* clean Cu(111), surface Cu atom (bonded to 9 Cu, and to C of the adsorbate; level with the adsorbate-free surface's top heavy atom; one of 2 alike) beside intact adsorbed 3-hexyne, surface coverage 0.67 nm⁻²: PBEsol ΔSCF on r²SCAN+rVV10 geometries (remark: its lab check passed, but had no case like this) binding energy of the Cu 2p3/2 photoemission line (zero at the Fermi level, calibrated using one measured line) 932.74 eV, ΔBE(Cu 2p3/2) vs. the substrate peak -0.08 eV